Compound & Space group & Method & Energy separation of the spin-split valence bands [meV] & Valence-band spin-splitting constant [eV Å] & Spin splitting of the conduction band [meV] & Linear spin-splitting coefficient of the conduction band [eV Å] \\
\hline
double perovskite LiLa$_2$TaO$_6$ & - & r2SCAN + SOC & 0.00 & 0.00 & 0.00 & 0.00 \\
K$_2$PdICl$_3$ & No. 38 & r2SCAN + SOC & 5 & 0.09 & 0.00 & 0.05 \\